Crystal	Symmetry	Theory	Root-mean-square displacement of yttrium atoms along a at 298 K [Å]	√⟨u_b²⟩ of Y at 298 K [Å]	Root-mean-square displacement of yttrium along the c axis at 298 K [Å]	Root-mean-square displacement of manganese atoms along a at 298 K [Å]	√⟨u_b²⟩ of Mn at 298 K [Å]	Root-mean-square displacement of manganese along the c axis at 298 K [Å]
monoclinic YMnTeO$_{6}$	C2/c	r2SCAN+U	0.074	0.072	0.063	0.062	0.057	0.077